Computed values

CaV4O10 (Pmm2) was studied in r2SCAN+U and HSE06 (remark: signs depend on the cell's orientation), where its piezoelectric stress constant (e15) equals 0.05 C/m², its piezoelectric stress constant (e24) equals -0.16 C/m², its piezoelectric stress constant (e31) equals 0.10 C/m², its piezoelectric stress constant (e32) equals -0.05 C/m² and its piezoelectric stress constant (e33) equals 0.12 C/m².
Ca2GaRhO5 (Cmc21) was studied in DFT-r2SCAN (remark: signs depend on the cell's orientation), where its piezoelectric stress constant (e15) equals 0.58 C/m², its piezoelectric stress constant (e24) equals 0.14 C/m², its piezoelectric stress constant (e31) equals 0.50 C/m², its piezoelectric stress constant (e32) equals 0.00 C/m² and its piezoelectric stress constant (e33) equals 1.71 C/m².
Within DFT-r2SCAN, MgAgAs-type ErAuSn (remark: signs depend on the cell's orientation) is found to have a piezoelectric stress constant (e14) of 0.39 C/m².
ScGa7N8 (Cm) was studied in DFT-r2SCAN (remark: signs depend on the cell's orientation), where its piezoelectric stress constant (e11) equals 0.92 C/m², its piezoelectric stress constant (e12) equals -0.43 C/m², its piezoelectric stress constant (e13) equals -0.41 C/m², its piezoelectric stress constant (e15) equals 0.00 C/m², its piezoelectric stress constant (e24) equals 0.08 C/m² and its piezoelectric stress constant (e26) equals -0.28 C/m².
CuCoP2O7 (P1) was studied in r2SCAN+U and HSE06 (remark: signs depend on the cell's orientation), where its piezoelectric stress constant (e31) equals 0.28 C/m², its piezoelectric stress constant (e32) equals -0.95 C/m², its piezoelectric stress constant (e33) equals 0.80 C/m², its piezoelectric stress constant (e34) equals -0.01 C/m², its piezoelectric stress constant (e35) equals 0.10 C/m² and its piezoelectric stress constant (e36) equals -0.71 C/m².
FeP3O9 (Cc) was studied in r2SCAN+U and HSE06 (remark: signs depend on the cell's orientation), where its piezoelectric stress constant (e31) equals -0.01 C/m², its piezoelectric stress constant (e32) equals 0.03 C/m², its piezoelectric stress constant (e33) equals -0.02 C/m² and its piezoelectric stress constant (e35) equals -0.02 C/m².
Within DFT-r2SCAN, Ag3SiF7 (Cm) (remark: signs depend on the cell's orientation) is found to have a piezoelectric stress constant (e31) of -0.01 C/m², a piezoelectric stress constant (e32) of -0.17 C/m², a piezoelectric stress constant (e33) of -0.35 C/m² and a piezoelectric stress constant (e35) of 0.25 C/m².
Within r2SCAN+U and HSE06, K2VO(P2O7) (P4bm) (remark: signs depend on the cell's orientation) is found to have a piezoelectric stress constant (e15) of 0.23 C/m², a piezoelectric stress constant (e31) of -0.01 C/m² and a piezoelectric stress constant (e33) of 0.24 C/m².
half-Heusler TaRuSb was studied in DFT-r2SCAN (remark: signs depend on the cell's orientation), where its piezoelectric stress constant (e14) equals -1.15 C/m².
YAgTe2 (P-421m) was studied in r2SCAN+rVV10 and r2SCAN (remark: signs depend on the cell's orientation), where its piezoelectric stress constant (e14) equals -0.09 C/m² and its piezoelectric stress constant (e36) equals -0.55 C/m².
Within r2SCAN+U and HSE06, CaMn4O6 (P21) (remark: signs depend on the cell's orientation) is found to have a piezoelectric stress constant (e34) of -0.11 C/m² and a piezoelectric stress constant (e36) of -0.13 C/m².
Within PBEsol+U, InRh5S8 (F-43m) (remark: signs depend on the cell's orientation) is found to have a piezoelectric stress constant (e14) of -0.13 C/m².
CuAlTeSe (I212121) was studied in DFT-r2SCAN (remark: signs depend on the cell's orientation), where its piezoelectric stress constant (e14) equals -0.01 C/m², its piezoelectric stress constant (e25) equals 0.00 C/m² and its piezoelectric stress constant (e36) equals -0.02 C/m².
3R-WS2 (R3m) was studied in r2SCAN+rVV10 and r2SCAN (remark: signs depend on the cell's orientation), where its piezoelectric stress constant (e15) equals 0.02 C/m², its piezoelectric stress constant (e22) equals -0.35 C/m², its piezoelectric stress constant (e31) equals 0.00 C/m² and its piezoelectric stress constant (e33) equals 0.08 C/m².
Y2Ag2Te3Se (Cm) was studied in r2SCAN+rVV10 and r2SCAN (remark: signs depend on the cell's orientation), where its piezoelectric stress constant (e11) equals 0.18 C/m², its piezoelectric stress constant (e12) equals -0.08 C/m², its piezoelectric stress constant (e13) equals -0.04 C/m², its piezoelectric stress constant (e15) equals -0.02 C/m², its piezoelectric stress constant (e24) equals -0.10 C/m² and its piezoelectric stress constant (e26) equals -0.07 C/m².
MgGaAlTeSe3 (P1) was studied in r2SCAN+rVV10 and r2SCAN (remark: signs depend on the cell's orientation), where its piezoelectric stress constant (e21) equals 0.02 C/m², its piezoelectric stress constant (e22) equals 0.01 C/m², its piezoelectric stress constant (e23) equals 0.02 C/m², its piezoelectric stress constant (e24) equals -0.03 C/m², its piezoelectric stress constant (e25) equals -0.12 C/m² and its piezoelectric stress constant (e26) equals 0.01 C/m².
Within r2SCAN+rVV10 and HSE06, ZnMnTeSe (R3m) (remark: signs depend on the cell's orientation) is found to have a piezoelectric stress constant (e15) of 0.00 C/m², a piezoelectric stress constant (e22) of -0.03 C/m², a piezoelectric stress constant (e31) of -0.05 C/m² and a piezoelectric stress constant (e33) of 0.12 C/m².
Within r2SCAN+rVV10 and r2SCAN, Se2S (C2) (remark: signs depend on the cell's orientation) is found to have a piezoelectric stress constant (e14) of 0.09 C/m², a piezoelectric stress constant (e16) of 0.48 C/m², a piezoelectric stress constant (e21) of 0.48 C/m², a piezoelectric stress constant (e22) of -0.04 C/m², a piezoelectric stress constant (e23) of 0.09 C/m² and a piezoelectric stress constant (e25) of 0.02 C/m².
Within DFT-r2SCAN, CaHfSi2O7 (C2) (remark: signs depend on the cell's orientation) is found to have a piezoelectric stress constant (e34) of -0.94 C/m² and a piezoelectric stress constant (e36) of -0.11 C/m².
FeZr2S4 (Cm) was studied in r2SCAN and PBEsol+U (remark: signs depend on the cell's orientation), where its piezoelectric stress constant (e11) equals 0.28 C/m², its piezoelectric stress constant (e12) equals -0.03 C/m², its piezoelectric stress constant (e13) equals -0.21 C/m², its piezoelectric stress constant (e15) equals 0.19 C/m², its piezoelectric stress constant (e24) equals 0.13 C/m² and its piezoelectric stress constant (e26) equals -0.07 C/m².
GaAl3N4 (Pm) was studied in DFT-r2SCAN (remark: signs depend on the cell's orientation), where its piezoelectric stress constant (e31) equals 0.00 C/m², its piezoelectric stress constant (e32) equals -0.03 C/m², its piezoelectric stress constant (e33) equals 0.02 C/m² and its piezoelectric stress constant (e35) equals -0.31 C/m².
Within r2SCAN+rVV10 and r2SCAN, Cd2ZnSe3 (Imm2) (remark: signs depend on the cell's orientation) is found to have a piezoelectric stress constant (e15) of 0.18 C/m², a piezoelectric stress constant (e24) of -0.19 C/m², a piezoelectric stress constant (e31) of 0.16 C/m², a piezoelectric stress constant (e32) of -0.17 C/m² and a piezoelectric stress constant (e33) of 0.02 C/m².
Within DFT-r2SCAN, MgBeSe2 (Cm) (remark: signs depend on the cell's orientation) is found to have a piezoelectric stress constant (e11) of 0.15 C/m², a piezoelectric stress constant (e12) of 0.03 C/m², a piezoelectric stress constant (e13) of -0.09 C/m², a piezoelectric stress constant (e15) of 0.03 C/m², a piezoelectric stress constant (e24) of -0.13 C/m² and a piezoelectric stress constant (e26) of 0.02 C/m².
Ca2TaN3 (Cmc21) was studied in DFT-r2SCAN (remark: signs depend on the cell's orientation), where its piezoelectric stress constant (e15) equals 0.17 C/m², its piezoelectric stress constant (e24) equals 0.08 C/m², its piezoelectric stress constant (e31) equals 0.34 C/m², its piezoelectric stress constant (e32) equals 0.41 C/m² and its piezoelectric stress constant (e33) equals -1.65 C/m².
BaZn2(BO3)2 (P212121) was studied in DFT-r2SCAN (remark: signs depend on the cell's orientation), where its piezoelectric stress constant (e14) equals 0.37 C/m², its piezoelectric stress constant (e25) equals -0.01 C/m² and its piezoelectric stress constant (e36) equals -0.03 C/m².
BaAu2SiSe3S (P1) was studied in r2SCAN+rVV10 and r2SCAN (remark: signs depend on the cell's orientation), where its piezoelectric stress constant (e11) equals -0.10 C/m², its piezoelectric stress constant (e12) equals 0.13 C/m², its piezoelectric stress constant (e13) equals -0.26 C/m², its piezoelectric stress constant (e14) equals 0.08 C/m², its piezoelectric stress constant (e15) equals 0.02 C/m² and its piezoelectric stress constant (e16) equals -0.08 C/m².
Within DFT-r2SCAN, SrMg2Al2N4 (Cm) (remark: signs depend on the cell's orientation) is found to have a piezoelectric stress constant (e11) of -0.36 C/m², a piezoelectric stress constant (e12) of -0.11 C/m², a piezoelectric stress constant (e13) of 0.07 C/m², a piezoelectric stress constant (e15) of -0.24 C/m², a piezoelectric stress constant (e24) of 0.10 C/m² and a piezoelectric stress constant (e26) of -0.11 C/m².
Within r2SCAN+rVV10 and r2SCAN, Ba3ThSe7 (Imm2) (remark: signs depend on the cell's orientation) is found to have a piezoelectric stress constant (e15) of 0.34 C/m², a piezoelectric stress constant (e24) of 0.18 C/m², a piezoelectric stress constant (e31) of 0.21 C/m², a piezoelectric stress constant (e32) of 0.05 C/m² and a piezoelectric stress constant (e33) of -0.14 C/m².
BiRuO4 (Pc) was studied in r2SCAN and PBEsol+U (remark: signs depend on the cell's orientation), where its piezoelectric stress constant (e11) equals 2.57 C/m², its piezoelectric stress constant (e12) equals -0.08 C/m², its piezoelectric stress constant (e13) equals -0.49 C/m², its piezoelectric stress constant (e15) equals 1.05 C/m², its piezoelectric stress constant (e24) equals -0.55 C/m² and its piezoelectric stress constant (e26) equals 1.87 C/m².
LaBiO3 (R3c) was studied in DFT-r2SCAN (remark: signs depend on the cell's orientation), where its piezoelectric stress constant (e15) equals -1.00 C/m², its piezoelectric stress constant (e22) equals -1.45 C/m², its piezoelectric stress constant (e31) equals -2.13 C/m² and its piezoelectric stress constant (e33) equals -0.29 C/m².
Within DFT-r2SCAN, Zr2Ru3Sb2 (R3m) (remark: signs depend on the cell's orientation) is found to have a piezoelectric stress constant (e15) of 0.20 C/m², a piezoelectric stress constant (e22) of 0.31 C/m², a piezoelectric stress constant (e31) of -0.08 C/m² and a piezoelectric stress constant (e33) of -0.03 C/m².
MnS3O9 (Cc) was studied in r2SCAN+U and HSE06 (remark: signs depend on the cell's orientation), where its piezoelectric stress constant (e11) equals 0.18 C/m², its piezoelectric stress constant (e12) equals 0.14 C/m², its piezoelectric stress constant (e13) equals -0.30 C/m², its piezoelectric stress constant (e15) equals 0.03 C/m², its piezoelectric stress constant (e24) equals -0.09 C/m² and its piezoelectric stress constant (e26) equals 0.23 C/m².